{"formula": "Mg2GaBiO6", "sg": "R3", "xc": "PBEsol", "formation energy [eV/atom]": -1.90}
{"formula": "RhPt", "sg": "R-3m", "xc": "LDA", "formation energy [eV/atom]": 0.00}
{"formula": "HfNbC", "sg": "R3m", "xc": "PBEsol", "formation energy [eV/atom]": -0.59}
{"formula": "MgSr2Al7", "sg": "P-4m2", "xc": "r²SCAN", "formation energy [eV/atom]": -0.25}
{"formula": "Hf2NbN2", "sg": "R-3m", "xc": "HSE06", "formation energy [eV/atom]": -1.22}
{"formula": "tetragonal AgInS2", "xc": "SCAN", "remark": "doubtful: it includes the strain energy of another functional's geometry", "formation energy [eV/atom]": -0.55}
{"formula": "Sr2PtAuZn2Si4", "sg": "C222", "xc": "LDA", "remark": "doubtful: it includes the strain energy of another functional's geometry", "formation energy [eV/atom]": -0.59}
{"formula": "YCu5Te", "sg": "P4/mmm", "xc": "WC", "formation energy [eV/atom]": 0.20}